Ta substituting for Cd (Ta_Cd) in zinc blende CdTe (F-43m) was studied in HSE, where its Ta–Te nearest-neighbour bond length for charge +3 equals 2.60 Å, its tantalum displacement from the lattice site in the +3 charge state equals 0.05 Å, its Ta–Te nearest-neighbour bond length for charge +2 equals 2.68 Å and its tantalum displacement from the lattice site in the +2 charge state equals 0.04 Å.